Simulation summary

| Crystal | Case | Functional | Remark | Nuclear quadrupole coupling constant C_Q of ¹⁷O [MHz] |
|---|---|---|---|---|
| am-InGaZnO4 | O atom (bonded to 3 In and 1 Zn; 3.51 Å from the defect) at an O vacancy holding two H (charge 0; as two H on metals; the missing O was bonded to 1 In and 2 Ga; nearest metals Ga at 2.0 Å, Ga at 2.0 Å, In at 2.4 Å, Zn at 2.9 Å and Zn at 3.0 Å) | HSE06 on r2SCAN geometries | such values missed their lab check; a learned potential made the glass | -3.17 |